Computed values

(001) silicon with a Si<sub>4</sub>O<sub>5</sub>N<sub>2</sub> overlayer, Si dangling bond (backed by three Si, a centre of the Pb family) near the interface, 0.9 Å into the Si from interface 1, total charge +1, reaction: among the atoms of Si-H + H in a bond of the channel, a step that breaks Si-H and Si-H and forms Si-Si and H-H
functional: HISS
remark: one path at one site in one model; the H2 is bound to the site; the end differs between HSE06 and r2SCAN; the same calculation in HSE06 missed its lab check
energy of the final state relative to the neutral dangling bond alone, H2 in the gas and a hole at the valence edge of Si: 0.09 eV